Calculated properties

Calculations on AuLiSr2O4 (#123) with MS-PBEl yield an enthalpy of formation of -1.87 eV/atom.

Calculations on Tl2PdF3Br (Amm2) with GLLB-SC yield a computed direct gap E_g,dir of 2.574 eV.

With HISS, we obtain for Si2H4O2SSe (#7) a computed direct gap E_g,dir of 5.056 eV and a m_h* (harmonic average over directions) of 2.714 m0.

With GGA-PBEsol, we obtain for ZnCa2Sb2 (#12) (-1% biaxial strain in the (010) plane) a volume per atom of 25.9 Å³/atom.